Compound  Symmetry  Functional  Remark  Energy relative to the P6/mmm order with 67% unlike pairs [meV/atom]
Ni3AuSn2  P63/mmc  vdW-DF-cx  doubtful: it includes the strain energy of another functional's geometry  -66.19